{"compound": "Al1 Ga3 La2 Pt4", "space_group": "#115", "system": "neutral platinum vacancy (V_Pt) (site 2 of 3), 30-atom supercell", "method": "DFT-r2SCAN", "mean outward displacement of first-shell atoms from the defect site [angstrom]": -0.184, "maximum displacement of a host atom from its unrelaxed position [angstrom]": 0.230}
{"compound": "CaAuAs", "space_group": "P63mc", "system": "neutral Au vacancy, 24-atom cell", "method": "DFT-PBEsol", "mean outward displacement of first-shell atoms from the defect site [angstrom]": -0.126, "maximum displacement of a host atom from its unrelaxed position [angstrom]": 0.144}
{"compound": "Ca2 O4 Ti1", "space_group": "#70", "system": "neutral titanium antisite on the calcium site (Ti_Ca), 28-atom supercell", "method": "DFT-HSE06", "mean outward displacement of first-shell atoms from the defect site [angstrom]": -0.103, "maximum displacement of a host atom from its unrelaxed position [angstrom]": 0.128}
{"compound": "S2 Se3 Te1 Zn6", "space_group": "#115", "system": "neutral zinc vacancy (V_Zn) (site 2 of 3), 24-atom supercell", "method": "DFT-r2SCAN", "remark": "doubtful: the cell, or its vacuum, may be too small for this result", "mean outward displacement of first-shell atoms from the defect site [angstrom]": -0.304, "maximum displacement of a host atom from its unrelaxed position [angstrom]": 1.082}
{"compound": "Fe5CoPt2", "space_group": "I4/mmm", "system": "neutral Fe-on-Pt antisite, 32-atom cell", "method": "DFT-PBEsol", "mean outward displacement of first-shell atoms from the defect site [angstrom]": -0.036, "maximum displacement of a host atom from its unrelaxed position [angstrom]": 0.038}
{"compound": "Ga7 P6 Sb1", "space_group": "#160", "system": "neutral phosphorus vacancy (V_P) (site 6 of 6), 42-atom supercell", "method": "DFT-r2SCAN", "mean outward displacement of first-shell atoms from the defect site [angstrom]": -0.325, "maximum displacement of a host atom from its unrelaxed position [angstrom]": 0.445}
{"compound": "Si1 Sn1", "space_group": "#156", "system": "neutral tin vacancy (V_Sn) (site 3 of 4), 32-atom supercell", "method": "DFT-r2SCAN", "mean outward displacement of first-shell atoms from the defect site [angstrom]": -0.808, "maximum displacement of a host atom from its unrelaxed position [angstrom]": 2.724}
{"compound": "Sc2Rh3Ga", "space_group": "P-3m1", "system": "neutral Rh vacancy (next to 3 Ga and 5 Sc), 36-atom cell", "method": "DFT-r2SCAN", "mean outward displacement of first-shell atoms from the defect site [angstrom]": -0.068, "maximum displacement of a host atom from its unrelaxed position [angstrom]": 0.206}